DFT results

Crystal & System & Theory & Remark & Result \\
\hline
OH-terminated α-cristobalite SiO$_{2}$(101) with 4.9 single Si-OH groups per nm² & band of the antisymmetric deformation of SiH3 bonded to O (2 modes per cell) at the reacting site before the step O-SiH3* + H2O → O-SiH2(OH)* + H2 (earlier: SiH3(NiPr2) binds at O-H and loses NiPr2 as HNiPr2), 1.6 nm² supercell & PBEsol & not checked against measurements; rough, from few k-points & integrated IR absorption intensity per cell, summed over both in-plane polarisations 130 km/mol \\
gaseous RhH2F & name: fluorodihydridorhodium & CCSD(T)//ωB97X-D3(BJ) & not checked against measurements & negative-ion vertical detachment energy 2.91 eV \\